Computed values

Ga₅Al₂P₂As₅ in R3m, No. 160 was studied in GFN1-xTB (tight binding) (remark: without LO-TO splitting), where its ω_max(Γ) equals 360 cm^-1.
Within GGA-PBEsol, BaPbZr₂O₆ in Cm, No. 8 (remark: without LO-TO splitting) is found to have an ω_max(Γ) of 716 cm^-1.